Calculated properties

Hf0.5Zr0.5O2 (orthorhombic) between two W(001) contacts, La on Hf's site (2.4 Å into the orthorhombic Hf0.5Zr0.5O2 from the electrode's outer plane that the polarization points towards; nearest its centre are La at 0.0 Å, O at 2.4 Å and O at 2.4 Å) in a stack; PBEsol on r2SCAN geometries (remark: atoms' shifts narrowly missed their lab check; one small model of the interface); defect-induced ΔE_B(O 1s) (initial state, one atom 2.4 Å from the defect center, lower of 2 distinct values there): -0.25 eV; defect-induced initial-state O 1s binding-energy shift for one atom 2.4 Å from the defect center (higher-valued of 2 site types at that distance): 0.01 eV; initial-state ΔBE(O 1s) due to the defect (avg. of 2 atoms, 2.5 Å from defect center): -0.20 eV; change in initial-state O 1s binding energy caused by the defect at one atom 2.6 Å from its centre: -0.26 eV; change in initial-state O 1s binding energy caused by the defect at one atom 2.7 Å from its centre: -0.15 eV; change in initial-state W 4f binding energy caused by the defect at one atom 3.2 Å from its centre: -0.03 eV
Sn on B's site beside O on N's site in free-standing monolayer h-BN; r2SCAN+rVV10 (remark: depends on the cell's size; a lower bound, as the guest's own compounds aren't counted; not checked against measurements); E_f(q=0) (B-rich, Sn referenced to α-Sn, O referenced to O2 gas): -0.50 eV; E_f(q=0) (N-rich, Sn referenced to α-Sn, O referenced to O2 gas): -0.50 eV
rutile GeO2, Ni-on-Ge substitution, total spin moment of 1 μB in the -1 charge state and 2 μB in the -2 charge state; DD-r2SCAN + one-dimensional multiphonon theory with HSE06 coupling (remark: a lower electronic state was found; from an extrapolated curve; other routes probably dominate; such values missed their lab check badly, and real capture can be far faster); σ_p (direct multiphonon, 300 K, q = -2): 9e-24 cm²
an Al vacancy near the interface of pseudomorphic Al0.5Ga0.5N on GaN(0001), 3.5 Å into the Al0.5Ga0.5N from interface 2, the N face, (000-1), of GaN against Al0.5Ga0.5N, at a site bonded to 4 N; HISS (remark: one site in one model; shallow levels aren't counted; the defect moves or rebonds away from this site; a broken-symmetry spin state); energetically favoured charge state with E_F at the top of the GaN valence band: 4 e; q(E_F = E_CBM), GaN: -3 e
hydrogen-terminated silicon (100)-(2×1) with one hydrogen atom at each end of every dimer, band of the C-H stretch of CH2 bonded to C and N (the highest in wavenumber of 4 such; one mode per cell) at the reacting site after the step Si-H* + Hf(NEt2)4 → Si-Hf(NEt2)3* + HNEt2, supercell cross-section 1.2 nm²; rev-vdW-DF2 (remark: not checked against measurements; the product may have lower forms); absolute IR intensity A per cell (E-field perpendicular to the surface): 1.8 km/mol
fivefold site of FeF3(01-12), reaction FeCl* + F* + SiCl4(g) → FeCl2* + SiFCl3(g) at a top Fe atom (originally bonded to 5 F), 1.33 nm^2 surface supercell; rev-vdW-DF2//r2SCAN+rVV10 (remark: not checked against measurements; a state may be metastable); ligand uptake energy (negative = exothermic): -0.29 eV
CH4/IrO2(110) adsorption system with a bare substrate, 0.83 intact molecules per nm²; rev-vdW-DF2 (remark: the thin slab distorts); minimum H-Ir distance between adsorbate H and surface Ir: 1.88 Å
the reaction Al(C2H5)3* → Al(C2H5)2* + C2H5* on Al-terminated Al3Ta(110) precovered with 7.2 CH3 per nm², 1.4 nm² cell; harmonic transition-state theory on RPBE//rev-vdW-DF2 (remark: it may split as it lands; the layer has a lower arrangement that the search missed; only an estimate, as no saddle converged; may be too fast, as any rise to the separated fragments isn't counted; the reactant is unbound in this method, so this means little); log10(k_f/s⁻¹) at 200 °C: -21.9; log10(k_f/s⁻¹) at 300 °C: -16.3; log10(k_f/s⁻¹) at 400 °C: -12.3
non-crystalline MgSiO3, one He atom, at one cell's bottleneck, in a ring of 1 Mg, 4 Si and 5 O atoms, centred 1.71 Å from the nearest atom of the undisturbed glass, closest contact He to O 2.12 Å, at the transition state; r2SCAN+rVV10 (remark: a learned potential made the glass); highest harmonic frequency of the guest (host atoms fixed): 710 cm⁻¹; 2nd highest harmonic vibrational wavenumber of the guest in the rigid glass: 430 cm⁻¹
amorphous In-Ga-Zn oxide (In:Ga:Zn = 1:2:1), In atom (bonded to 5 O at 2.04 to 2.19 Å), defect-free, quenched sample 8; LAK on r2SCAN geometries (remark: such values missed their lab check, which had only other elements; a learned potential made the glass); ¹¹⁵In C_Q: 285 MHz
free-standing (101)-oriented anatase TiO2 film (I41/amd, 6 cation layers thick), Al,F co-doped 2×1 cell, 1 Al on Ti and 1 F on O per 39 Å² cell, bare, dopants in the second cation layer; one-shot HSE06 on r2SCAN+rVV10 orbitals and geometries (remark: the same calculation in r2SCAN+rVV10 missed its lab check); segregation energy relative to the film center (negative = favorable): -0.047 eV per Al
clean MgO(100) surface, ordered monolayer of the carboxylic acid C11H5F17O2 (R-COOH → RCOO* + H*, R = 1H,1H,2H,2H-perfluorodecyl, H* on a surface anion); rev-vdW-DF2 (remark: this kind of calculation missed its lab check); most favourable monolayer density in terms of energy per molecule (of 2.84, 3.25 and 3.79): 3.25 molecules/nm²
loss of one H atom from adsorbed HCHO to the Mo(110) surface, leaving HCO* and H*, at an oxygen precoverage of 10.7 atoms per nm², cell cross-section 1.12 nm^2; optB88-vdW//rev-vdW-DF2 (remark: the same calculation in rev-vdW-DF2 missed its lab check on clean surfaces' barriers; the layer has a lower arrangement that the search missed); E_TS − E_IS, with the adsorbed reactant as initial state: 0.87 eV; change in apparent activation energy relative to the clean surface, both measured from the gas phase: 0.84 eV
splitting of surface-bound N2H4 into surface-bound NH2NH and one hydrogen adatom on iridium (211) precovered with methylcyclopentadienyl at an areal density of 1.6 nm⁻², cell cross-section 1.82 nm^2; rev-vdW-DF2 (remark: not checked against measurements); ΔE_r (each adsorbed species calculated separately): -0.67 eV
Au in Fm-3m, vacancy-trapped chlorine; r2SCAN+rVV10 on rescaled r2SCAN geometries (remark: not checked against measurements; the small cell strains the interstitial, raising its energy); log₁₀ c_v for 50% Cl trapping at 100 °C (c_v in vacancies per host atom): -37.2; log₁₀ c_v for 50% Cl trapping at 400 °C (c_v in vacancies per host atom): -20.8; log₁₀ c_v for 50% Cl trapping at 800 °C (c_v in vacancies per host atom): -13.2
Co-Al compound CoAl in Pm-3m, shear plane (112), shear direction [-1-11], remaining stresses zero; RPBE; shear force per unit deformed area at 1.4% shear strain: 1.11 GPa; shear force per unit deformed area at 3.5% shear strain: 2.58 GPa; shear force per unit deformed area at 7% shear strain: 4.68 GPa; shear force per unit deformed area at 10.5% shear strain: 6.47 GPa; shear force per unit deformed area at 14% shear strain: 8.00 GPa; shear force per unit deformed area at 17.5% shear strain: 9.05 GPa
α-Al2O3, Fe in an interstitial position, total spin moment of 2 μB in the +4 charge state and 1 μB in the +3 charge state; HSE (remark: an unsure charge correction; such values missed their lab check); PL band width W(0 K) for electron capture by the +4 state: 0.70 eV
non-crystalline In-Ga oxide of metal composition In:Ga = 1:2, O atom (bonded to 1 In and 2 Ga; 2.83 Å from the defect) at an O vacancy holding one H (charge -1; as H on metal; the missing O was bonded to 2 In and 2 Ga; nearest metals In at 1.8 Å, Ga at 2.0 Å, In at 2.1 Å, Ga at 2.5 Å and Ga at 3.7 Å); r²SCAN (remark: such values missed their lab check; a learned potential made the glass; metals trap two of the electrons, and in HSE06 such forms are almost never as stable as charge +1); ¹⁷O QCC (C_Q): 4.89 MHz; asymmetry parameter η of the electric field gradient tensor: 0.55
interstitial O near the interface of amorphous HfO2 on amorphous In2O3, 5.0 Å into the amorphous In2O3 from interface 2, bonded to 2 In + 1 O at charge +2, bonded to 3 In at charge -2, Fermi level at the VBM of amorphous In2O3, against O2 molecules; HSE (remark: one site in one model; the defect moves or rebonds away from this site; its depth differs with its charge; not checked against measurements); formation energy of the defect with charge q = +1: -0.37 eV
interface-adjacent H interstitial at the coherent In0.5Ga0.5As/InP(001) heterointerface, 8.9 Å into In0.5Ga0.5As from interface 1, bonded to 1 As in charge state +1 and to 1 Ga in charge state -1; HISS (remark: one site in one model; one charge is only metastable; the same calculation in HSE06 missed its lab check); ε(+1/0) − E_VBM, In0.5Ga0.5As: 1.27 eV; ε(+1/-1) − E_VBM, In0.5Ga0.5As: 0.96 eV
Pt in Fm-3m, Ni_Pt at the unstable stacking fault along the 1/6[11-2] slip path on (111); r²SCAN (remark: not checked against measurements; this method probably overstates the magnetism); segregation energy at the site closest to the fault plane (negative = bound): 0.072 eV; minimum segregation energy among sites near the fault, negative if attractive: -0.032 eV; Δγ per 1% of sites (dilute random solution estimate): -2.5 mJ/m²
non-crystalline Ga-Zn oxide of metal composition Ga:Zn = 1:2, Ga atom (bonded to 4 O; 3.55 Å from the defect) at an O vacancy holding one H (charge -1; as H on metal; the missing O was bonded to 1 Ga and 3 Zn; nearest metals Ga at 1.7 Å, Zn at 1.9 Å, Zn at 2.1 Å, Zn at 2.3 Å and Ga at 3.5 Å); HSE06 on r2SCAN geometries (remark: such values missed their lab check; a learned potential made the glass; metals trap two of the electrons, and in HSE06 such forms are almost never as stable as charge +1); ⁷¹Ga quadrupole coupling C_Q (eQV_zz/h): -4.3 MHz
single Co impurity in carbon-doped silicon oxide (SiCOH) with 25% CH2 bridging, q = -1, E_F = E_g/2 above the VBM, average of the lowest-energy sites of all cells; PBEsol on r2SCAN geometries (remark: not checked against measurements; the glass is a bond-switching model); insertion energy relative to bulk Co: 5.13 eV; insertion energy relative to an isolated Co atom: -0.69 eV
gaseous ScH(NEtMe)2, name: bis(ethylmethylamido)hydridoscandium; binary-encounter-Bethe (BEB) theory on G0W0 levels//ωB97X-D3(BJ) (remark: not checked against measurements); maximum of the total ionization cross section σ_ion(E) for electron collisions: 28.1 Å²; electron energy at the ionization cross section maximum: 72 eV
W(110) with 3.5 Br per nm² on its terrace, etch step *WBr4 + *Br → WBr5(g) (the W is an adatom, and takes Br from the terrace), 1.13 nm² cell; rev-vdW-DF2//r2SCAN+rVV10 (remark: not checked against measurements; a higher saddle may lie on the way; a structure isn't fully relaxed; other bonds change too; the saddle may be that of another motion); activation energy: 1.08 eV; activation energy of the reverse reaction, measured from the adsorbed products: 0.27 eV
monolayer of WS2, one impact of a neutral 25 eV Ar atom, incident along the normal, on a line that passes 0.49 Å from S at the top and 1.42 Å from W 1.6 Å below the top, slab at 0 K, at the moment of the greatest force on the projectile; r2SCAN molecular dynamics (remark: one trajectory, not a mean); force on the bombarding species: 27.2 eV/Å; separation between the projectile and its nearest S neighbour: 1.63 Å; projectile depth below the topmost host atom (negative if above): -1.24 Å; kinetic energy carried by the projectile: 8.34 eV
4H-SiC, vacancy-C pair (Vac_Si–C_Si), hexagonal and quasi-cubic Si sites, net spin 2 μB at charge 0 and 3 μB at charge -1, metastable configuration at charge 0; HISS (remark: may be a broken-symmetry spin state; the spin is unsure); mass-weighted displacement ΔQ between charge states 0 and -1: 0.68 amu^½ Å; max. atomic displacement, 0/-1: 0.08 Å
β-Si3N4, Ag in an interstitial position, charge 0, spin 1/2, about C3h symmetry, nucleus: Si with 4 N at 1.72 to 1.77 Å, 2.71 Å from the atom with the most spin, mean of 3 alike; DD-PBE0 on HSE06 geometries; Voronoi spin population of the atom: 0.016 electrons
non-crystalline Ga-Zn oxide of metal composition Ga:Zn = 1:1, Zn atom (bonded to 4 O; 3.75 Å from the defect) at interstitial H (charge +1; as a hydroxyl; nearest metals Ga at 2.3 Å, Ga at 2.3 Å, Zn at 2.4 Å, Ga at 2.7 Å and Zn at 3.0 Å); r²SCAN (remark: such values missed their lab check; a learned potential made the glass; includes a lasting rearrangement of the glass); ⁶⁷Zn C_Q: 20.0 MHz; asymmetry parameter η of the electric field gradient tensor: 0.65
Cu in Fm-3m, Ir-O pair (Ir on Cu's site and interstitial O), 108-site supercell, 2.08 Å apart, sharing 4 host neighbours, O beside 5 Cu; r²SCAN (remark: not checked against measurements); E_bind (> 0 attractive, < 0 repulsive): -0.499 eV
bare GaAs (110) slab subjected to +3.0% in-plane strain, neutral Al atom on Ga's site, periodic surface cell, 1.44 nm²; r2SCAN+rVV10 (remark: this method missed its lab check); E_seg (layer 6 → top layer), negative if favorable: 0.21 eV; E_seg (layer 6 → layer 2), negative if favorable: -0.03 eV; E_seg(6→3), negative = favourable: 0.01 eV; segregation energy from the sixth to the fourth atomic layer, negative if favourable: 0.00 eV
VP2 (vanadium phosphide) in C2/m, structure optimized with r2SCAN, axes chosen so that a > c > b; PBEsol + Boltzmann transport with a constant mean free path (remark: not checked against measurements); transverse ordinary magnetoresistance Δρ/ρ_0 (three-axis mean, B × mean free path = 100 T·nm): 4.3 %; transverse ordinary magnetoresistance Δρ/ρ_0 (three-axis mean, B × mean free path = 1000 T·nm): 110 %; orbital LMR at B × MFP = 100 T nm (mean of three axes): 1.5 %; orbital LMR at B × MFP = 1000 T nm (mean of three axes): 24 %